First-principles data

Within r2SCAN on HSE06 geometries, the Ta-Al pair ($\mathrm{Ta_{Zr}}$–$\mathrm{Al_{Zr}}$) in monoclinic ZrO$_{2}$ (charge -1, spin 1/2, about C1 symmetry, nucleus: O with 1 Al at 2.08 Å, 2 Zr at 2.15 to 2.46 Å and 1 Ta at 2.23 Å, 2.23 Å from the atom with the most spin) is found to have an eQV_zz/h at the ¹⁷O nucleus of 1.69 MHz and a N↑ − N↓ in the atom's Voronoi cell of 0.031 electrons.
A Nb substitutional on Al ($\mathrm{Nb_{Al}}$) in alpha-Al$_{2}$O$_{3}$ [#167] (charge -1, spin 3/2, about C3 symmetry, nucleus: O with 3 Al at 1.81 to 1.98 Å and 1 Nb at 2.16 Å, 2.16 Å from the atom with the most spin, mean of 3 alike) was studied in r2SCAN on HSE06 geometries, where its eQV_zz/h at the ¹⁷O nucleus equals 2.43 MHz and its N↑ − N↓ in the atom's Voronoi cell equals 0.082 electrons.
Within HSE06, the Ta-Lu pair ($\mathrm{Ta_{Hf}}$–$\mathrm{Lu_{Hf}}$) in m-HfO$_{2}$ (charge +1, spin 1/2, about C1 symmetry, nucleus: O with 3 Hf at 2.06 to 2.16 Å, 2.65 Å from the atom with the most spin) (remark: the sign means little, as η is near 1) is found to have an eQV_zz/h at the ¹⁷O nucleus of -1.03 MHz and an asymmetry parameter of the electric-field-gradient (EFG) tensor of 1.